Formula & Space group & Case & Theory & Remark & Result \\
\hline
orthorhombic CuCoNiO₄ & Imma & neutral Co vacancy (V_Co), 28 atoms per supercell & PBEsol+SOC & doubtful & net spin moment of the cell 2.967 μB \\
cubic MnHg₃Se₄ & P4̄3m & substitutional Cu impurity at the Mn site (Cu_Mn), 1/4 substitution & HSE & - & net spin moment of the cell 14 μB; largest spin moment on one atom 4.449 μB \\
HfS3 & P21/m & Co substituting for S (site 1 of 3), 1 in 24 & rVV10 & - & net spin moment of the cell 1 μB; largest spin moment on one atom 1.056 μB \\
CoCuF6 & C2/m & Ag substituting for Cu, 1 in 4 & r²SCAN & doubtful: the cells may be in different spin or electronic states, so their differences needn't come from the stated change & net spin moment of the cell 20 μB \\
MgAl2O4 spinel & Fd-3m & Mo substituting for Mg, 1 in 8 & LDA & doubtful: the run may have ended in a false, metastable or unconverged electronic or spin state & net spin moment of the cell 0.000 μB; largest spin moment on one atom 0.000 μB \\
ceria (CeO2) & Fm-3m & K substituting for Ce, 1 in 8 & r²SCAN & - & net spin moment of the cell 3.002 μB; largest spin moment on one atom 0.226 μB \\
monoclinic GeCu₂O₄ & C2/c & substitutional F impurity at the O site (F_O), 1/16 substitution & mBEEF & doubtful & net spin moment of the cell 0.022 μB; largest spin moment on one atom 0.666 μB \\
m-HfO₂ & - & substitutional Mg impurity at the Hf site (Mg_Hf), with 25% magnesium & mBJ & - & net spin moment of the cell 2 μB; largest spin moment on one atom 0.757 μB \\
β-Cu₃V₂O₈ & - & substitutional Mn impurity at the Cu site (Mn_Cu) (site 1 of 2), 1/6 substitution & r2SCAN+rVV10 & not the ground state & net spin moment of the cell 8 μB; largest spin moment on one atom 3.393 μB \\
trigonal BiSb₅Te₉ & P3m1 & neutral Sb vacancy (V_Sb) (site 3 of 5), 45 atoms per supercell & rev-vdW-DF2 & doubtful & net spin moment of the cell 0.009 μB; largest spin moment on one atom 0.001 μB \\
MnHgC4N4Se4 & P1 & P substituting for Se, 1 in 8 & r2SCAN+rVV10 & doubtful: the run may have ended in a false, metastable or unconverged electronic or spin state & net spin moment of the cell 11 μB \\
orthorhombic CaPbTi₂O₆ & Amm2 & neutral interstitial Ti (Tiᵢ), 40 atoms per supercell & OFR2 & doubtful & net spin moment of the cell 0.299 μB; largest spin moment on one atom 0.604 μB \\
trigonal Ba₇Sr₄Ca & P3̄m1 & substitutional La impurity at the Sr site (La_Sr) (site 1 of 2), 1/16 substitution & optB88-vdW & doubtful & net spin moment of the cell 0.001 μB; largest spin moment on one atom 0.001 μB \\
rhombohedral BaTa₂As₂O₁₁ & R3̄m & substitutional Ge impurity at the As site (Ge_As), with 25% germanium & r2SCAN+D3(BJ) & - & net spin moment of the cell 1 μB \\
tetragonal Na₂MnSnSe₄ & P4̄ & neutral Na antisite on the Mn site (Na_Mn), 32 atoms per supercell & GGA-PBEsol & - & net spin moment of the cell 4 μB; largest spin moment on one atom 4.050 μB \\
tetragonal Rb₅RhSeO₂ & P4/mmm & neutral Rb vacancy (V_Rb) (13-fold site), 36 atoms per supercell & BLYP & - & net spin moment of the cell 7 μB; largest spin moment on one atom 1.204 μB \\